First-principles data

Calculations on HfO₂:Si (polar orthorhombic, Pca2_1) with Si on 3.12% of cation sites and 3.12% of O sites vacant, the vacancies uncompensated (stress-free, one quasi-random Hf31SiO62 cell, single domain, axis 1 the long one and 3 along the polarization as counted from fluorite) with DFT (PBEsol) (remark: not checked against measurements) yield a piezoelectric stress coefficient e33 of -1.55 C/m², a piezoelectric stress coefficient e31 of -1.36 C/m², a piezoelectric stress coefficient e32 of -1.22 C/m², a piezoelectric stress coefficient e15 of -0.19 C/m² and a piezoelectric stress coefficient e24 of 0.77 C/m².
Calculations on wurtzite AlN co-doped with Zn (8.33% of cation sites) and Si (8.33% of cation sites) ((0001) film at -1% biaxial strain, one quasi-random Al40Zn4Si4N48 cell, single domain) with DFT (r2SCAN) (remark: not checked against measurements) yield a piezoelectric stress coefficient e33 of 1.17 C/m², a piezoelectric stress coefficient e31 of -0.62 C/m², a piezoelectric stress coefficient e15 of -0.37 C/m² and a substrate-clamped piezoelectric coefficient (e31,f) of -0.93 C/m².
With r2SCAN+rVV10, we obtain for wurtzite Al₀.₆₇Sc₀.₃₃N doped with 8.33% B on the cation sites ((0001) film at +1% biaxial strain, one quasi-random Al28Sc16B4N48 cell, single domain) (remark: not checked against measurements) a piezoelectric stress coefficient e33 of 2.59 C/m², a piezoelectric stress coefficient e31 of -0.75 C/m², a piezoelectric stress coefficient e15 of -0.19 C/m² and a substrate-clamped piezoelectric coefficient (e31,f) of -2.53 C/m².
Calculations on wurtzite Ga₀.₇₅Sc₀.₂₅N doped with 16.7% Lu on the cation sites (stress-free, one quasi-random Ga28Sc12Lu8N48 cell, single domain) with DFT (PBEsol) (remark: not checked against measurements) yield a piezoelectric stress coefficient e33 of 2.29 C/m², a piezoelectric stress coefficient e31 of -0.58 C/m², a piezoelectric stress coefficient e15 of -0.24 C/m² and a substrate-clamped piezoelectric coefficient (e31,f) of -2.16 C/m².